Simulation summary

compound & space group & case & theory & remark & formation energy with Fermi level in mid gap [eV] \\
\hline
β-SnSe & Cmcm & Se vacancy, in the growth that favours it most & r2SCAN+rVV10 with HSE06 band edges & further charges may be stable; By its imaginary polar vibration the perfect crystal would distort at 0 K, and these numbers are for the undistorted form & 1.27 \\
Pb2Ti3O8 & C2/m & Pb on Ti's site, site 4h at 0 0.26 0.5, in the growth that favours it most & r2SCAN+rVV10 with HSE06 band edges & further charges may be stable & 1.15 \\